DFT results

bare Mo(110), reaction MoCl5 → MoCl5* (between the inhibitors) at a full inhibitor layer of butanal (bound by butanal → C4H7O* + ½ H2; 5.9 per nm²), 1.54 nm² cell | optB88-vdW//r²SCAN+rVV10 (remark: not checked against measurements; the inhibitors move aside, over an unknown barrier) | reaction energy from the separated reactants to the adsorbed products -1.70 eV
loss of hydrogen from SiH3OCH(CH2N(CH3)2)(CH3)* to form SiH2OCH(CH2N(CH3)2)(CH3)* and H* on the Si-terminated (111) facet of NiSi2 | rev-vdW-DF2 (remark: not checked against measurements) | reaction energy with each species adsorbed separately -0.88 eV
the reaction SiFI2* → SiI2* + F* on Ni-terminated δ-Ni2Si(100) (axes b < a < c) | rev-vdW-DF2 (remark: not checked against measurements; a bond is so stretched that an adsorbate may be little more than its pieces) | reaction energy with each species adsorbed separately 0.55 eV
amorphous Si3N4 with 4.3 NH2 and 4.3 NH per nm², reaction C4H7O2* + H* → nPrCOOH at a full inhibitor layer of butanoic acid (bound by nPrCOOH + NH2* → C4H7O2* + NH3; 4.3 per nm²), 1.16 nm² cell | optB88-vdW//r²SCAN+rVV10 (remark: r2SCAN+rVV10 missed its lab check on layers' densities and losses; its edge-sharing tetrahedra may be unusually reactive; one patch of a glass that a learned potential made; the slab has a lower form) | reaction energy before product desorption 2.49 eV | reaction energy including product desorption 4.38 eV | ΔE_des (gaseous product) 1.89 eV
reaction Al(C2H5)(hfac)* → Al(hfac)* + C2H5* on Al-terminated θ-CuAl2(001), hfac: hexafluoroacetylacetonate | rev-vdW-DF2 (remark: this method puts whole depositions too far uphill) | reaction energy with each species adsorbed separately 0.85 eV
O atom transfer from adsorbed MoOI4 to the Si-terminated Mo3Si(110) surface, leaving MoI4* | RPBE//rev-vdW-DF2 (remark: this method puts whole depositions too far uphill) | reaction energy with each species adsorbed separately -0.32 eV
bare monoclinic ZrO2(-111), reaction Hf(NMe2)3* → Hf(NMe2)2* + NMe2* (further dissociation; following Hf(NMe2)4 → Hf(NMe2)3* + NMe2*; the grafted Hf is bonded to three O of the surface), 1.33 nm² cell | HSE06-D3(BJ)//r²SCAN+rVV10 (remark: not checked against measurements) | reaction energy (ΔE_rxn) 1.22 eV
cleavage of one Al–Cl bond in adsorbed Al(N(CH3)2)Cl2 to give adsorbed Al(N(CH3)2)Cl and Cl on Al-terminated RuAl(100) | optB88-vdW//rev-vdW-DF2 (remark: this method puts whole depositions too far uphill) | reaction energy with each species adsorbed separately 0.52 eV